r2SCAN meta-GGA run on zinc-blende Si0.5Ge0.5, P at the Si position next to F in an interstitial position, an ordered alloy, charge 0, Cs symmetry, local vibrational mode: the 6th highest of 7, in a phonon gap (remark: its lab check passed, but had no case like this) finished: harm. freq. = 261 cm⁻¹
HSE06 at r2SCAN's lattice run on wurtzite gallium mononitride, P at the N position next to a vacant N site, charge -1, Cs symmetry, local vibrational mode: the 3rd highest of 3, in a phonon gap (remark: its lab check passed, but had no case like this) finished: harm. freq. = 434 cm⁻¹
RPBE at r2SCAN's lattice run on zinc-blende gallium monoarsenide, Mg at the Ga position next to O at the As position, charge 0, Cs symmetry, local vibrational mode: the highest of 4, shared by the defect's Mg and O finished: harmonic frequency calculated in the 64-atom host supercell with one k-point = 482 cm⁻¹
r2SCAN+rVV10 run on Si(100)-(2×1):H with one H bonded to each Si of every dimer, band of the Si-H stretch of SiH bonded to three Si (5 modes per cell) at the reacting site before the step Si-H* + Ir(acac)3 → Si-Ir(acac)2* + Hacac, lateral cell size 1.2 nm² finished: harmonic vibrational frequency (intensity-weighted average) = 2157 cm⁻¹, anharmonic wavenumber estimated from a Morse potential = 2076 cm⁻¹, harmonic wavenumber after deuteration (H → D) = 1551 cm⁻¹
r2SCAN+rVV10 run on a-InGaZnO4 with 6.9 surface OH sites per nm², band of the Ga-O stretch of O bonded to Ga and Si (one mode per cell) at the reacting site after the step O-Si(SiCl3)Cl2* + H2O → O-Si(SiCl3)Cl(OH)* + HCl (earlier: Si2Cl6 binds at O-H and loses Cl as HCl; SiCl3 = trichlorosilyl), lateral cell size 1.2 nm² (remark: such values missed their lab check in r2SCAN+rVV10; one small patch, and a learned potential made the glass; the product may have lower forms) finished: harm. freq. = 576 cm⁻¹
r2SCAN meta-GGA run on o-hafnium(IV) oxide [#29], C at the O position next to Si at the Hf position, charge +1, at a 4-fold site of O, C1 symmetry, local vibrational mode: the 2nd highest of 4, mainly a stretch of O-Si (remark: its lab check passed, but had no case like this) finished: harm. freq. = 884 cm⁻¹, harmonic frequency with ¹³C substituted for ¹²C at the defect C atom = 883 cm⁻¹, harmonic vibrational frequency with silicon-30 substituted for the defect's silicon-28 atom = 876 cm⁻¹, ω_harm (¹⁶O→¹⁸O, one O at 1.66 Å from defect Si) = 866 cm⁻¹
r2SCAN+rVV10 run on bare Ru(0001), band of the symmetric Ru-C stretch of CH3 bonded to three Ru (one mode per cell) at the reacting site after the step AlMe2(OiPr) → AlMe(OiPr)* + Me*, 1.0 nm² cell (remark: such values missed their lab check in r2SCAN+rVV10; the product may have lower forms) finished: harm. freq. = 401 cm⁻¹, harmonic wavenumber after deuteration (H → D) = 374 cm⁻¹
rev-vdW-DF2 run on Rh(111) with no preadsorbed species, band of the symmetric Rh-Si stretch of SiH bonded to three Rh (one mode per cell) at the reacting site before the step SiH3* → SiH2* + H* (earlier: SiH4 dissociates at its bond to H), lateral cell size 1.0 nm² (remark: such values missed their lab check in r2SCAN+rVV10; two H had left the Si atom beforehand, which the equation doesn't show) finished: harm. freq. = 433 cm⁻¹
r2SCAN+rVV10 run on hydroxylated α-quartz SiO2(0001) with 9.7 geminal Si–OH per nm², band of the rock of CH3 bonded to Si (the highest in wavenumber of 3 such; 3 modes per cell) at the reacting site after the step O-H* + SiMe3(NMe2) → O-SiMe3* + HNMe2, lateral cell size 1.4 nm² (remark: such values missed their lab check in r2SCAN+rVV10; the product may have lower forms) finished: harmonic vibrational frequency (intensity-weighted average) = 868 cm⁻¹, harmonic wavenumber after deuteration (H → D) = 759 cm⁻¹
r2SCAN+rVV10 run on Mo(110) with no preadsorbed species, gain peak (mostly the up-and-down vibration of H bonded to three Mo) in the infrared difference spectrum (after less before, reacting groups only, field normal to the surface, 20 cm-1 line width) of the step H2O → OH* + H* (H2O dissociates at a bond to H), lateral cell size 1.1 nm² (remark: such values missed their lab check in r2SCAN+rVV10; the product may have lower forms) finished: harm. freq. = 1269 cm⁻¹
HSE06 at r2SCAN's lattice run on cubic Y2O3 [Ia-3], F on O's site next to Si on Y's site, charge -1, C1 symmetry, local vibrational mode: the 2nd highest of 2, mainly a stretch of O-Si (remark: its lab check passed, but had no case like this) finished: harm. freq. = 728 cm⁻¹
DFT (PBEsol) run on Ir(111) with no preadsorbed species, band of the rock of CH3 bonded to C (mixed with the wag of CH2 bonded to C and Zn; the 2nd highest in wavenumber of 3 such; one mode per cell) at the reacting site after the step ZnEt2 → ZnEt* + Et*, lateral cell size 1.0 nm² (remark: such values missed their lab check in r2SCAN+rVV10; the product may have lower forms) finished: harm. freq. = 1094 cm⁻¹
r2SCAN+rVV10 run on Ge(100)-(2×1):H with one H bonded to each Ge of every dimer, band of the antisymmetric deformation of CH3 bonded to N (mixed with the antisymmetric deformation of CH3 bonded to C; 2 modes per cell) at the reacting site after the step Ge-H* + Hf(NEtMe)4 → Ge-NEtMe* + HfH(NEtMe)3, lateral cell size 1.3 nm² (remark: the product may have lower forms) finished: harmonic vibrational frequency (intensity-weighted average) = 1478 cm⁻¹, harmonic wavenumber after deuteration (H → D) = 1066 cm⁻¹
DFT (PBEsol) run on β-Si3N4(0001) functionalized with NH2 at 6.0/nm² and NH at 6.0/nm², band of the Si-N stretch of NH2 bonded to Si (mixed with the motion of the slab's own bonds; 7 modes per cell) at the reacting site before the step N-H* + HfI4 → N-HfI3* + HI, lateral cell size 1.5 nm² (remark: such values missed their lab check in r2SCAN+rVV10) finished: harmonic vibrational frequency (intensity-weighted average) = 822 cm⁻¹
r2SCAN meta-GGA run on α-SnO [P4/nmm], F on O's site next to N on O's site, charge 0, C2 symmetry, local vibrational mode: the only one (remark: its lab check passed, but had no case like this) finished: harm. freq. = 581 cm⁻¹, harmonic frequency calculated in the 72-atom host supercell with one k-point = 574 cm⁻¹, ν̃_harm (¹⁴N → ¹⁵N at the defect's N) = 568 cm⁻¹
r2SCAN meta-GGA run on zinc-blende InP [F-43m], C on P's site next to a vacancy of P, charge +2, Cs symmetry, local vibrational mode: the 2nd highest of 3 finished: harm. freq. = 539 cm⁻¹, harmonic frequency calculated in the 64-atom host supercell with one k-point = 544 cm⁻¹, harmonic frequency with ¹³C substituted for ¹²C at the defect C atom = 519 cm⁻¹
r2SCAN meta-GGA run on cubic aluminium arsenide, O at the As position next to Si at the Al position, charge 0, C3v symmetry, local vibrational mode: the 5th highest of 8, shared by the defect's O and Si, in a phonon gap (remark: its lab check passed, but had no case like this) finished: harm. freq. = 298 cm⁻¹, ¹⁸O-labelled mode wavenumber in the harmonic approximation (label replacing the ¹⁶O of the defect) = 292 cm⁻¹, harmonic vibrational frequency with silicon-30 substituted for the defect's silicon-28 atom = 295 cm⁻¹
PBEsol at r2SCAN's lattice run on monoclinic ZrO2 [P21/c], Al on Zr's site next to C on O's site, charge +2, at a 3-fold site of O, C1 symmetry, local vibrational mode: the highest of 2, mainly a stretch of O-C (remark: its lab check passed, but had no case like this) finished: harm. freq. = 1192 cm⁻¹
r2SCAN+rVV10 run on zinc-blende ZnS(110), with one H2S for each top Zn, a third of them split into SH and H, band of the torsion of SH2 bonded to Zn (one mode per cell) at the reacting site before the step S-H* + HfCl4 → S-HfCl3* + HCl, 1.2 nm² cell finished: harm. freq. = 334 cm⁻¹, harmonic wavenumber after deuteration (H → D) = 240 cm⁻¹
RPBE at r2SCAN's lattice run on 4H-carborundum [#186], B at the Si position next to Mg at the Si position, 4H polytype, charge 0, C1 symmetry, local vibrational mode: the 3rd highest of 3, mostly of atoms other than the defect's B, in a phonon gap (remark: its lab check passed, but had no case like this; the ground state's spin is unsure) finished: harm. freq. = 660 cm⁻¹
PBEsol at r2SCAN's lattice run on zinc telluride [#216], P at the Te position next to a vacant Te site, charge +1, Cs symmetry, local vibrational mode: the 3rd highest of 4, mainly a stretch of Zn-P finished: harmonic frequency calculated in the 64-atom host supercell with one k-point = 309 cm⁻¹
HSE06 at r2SCAN's lattice run on A-type lanthanum sesquioxide, Al at the La position next to a vacant O site, charge +1, at a 6-fold site of O, C1 but nearly Cs symmetry, local vibrational mode: the highest of 4 (remark: its lab check passed, but had no case like this) finished: harm. freq. = 668 cm⁻¹
HSE06 at r2SCAN's lattice run on β-gallium sesquioxide [#12], Si at the Ga position next to the O self-interstitial, charge +1, at a 4-fold site of Ga and a 3-fold site of O, Cs symmetry, local vibrational mode: the 2nd highest of 5 (remark: its lab check passed, but had no case like this) finished: harm. freq. = 957 cm⁻¹
r2SCAN+rVV10 run on hydroxylated α-Al2O3(0001), with 15.3 bridging OH per nm², band of the Al-O stretch of OH bonded to two Al (one mode per cell) at the reacting site after the step O-HfCl3* + H2O → O-HfCl2(OH)* + HCl (earlier: HfCl4 binds at O-H and loses Cl as HCl), 1.4 nm² cell (remark: such values missed their lab check in r2SCAN+rVV10; the product may have lower forms; less sure, as it couples to atoms that were held) finished: harm. freq. = 703 cm⁻¹, harmonic wavenumber after deuteration (H → D) = 677 cm⁻¹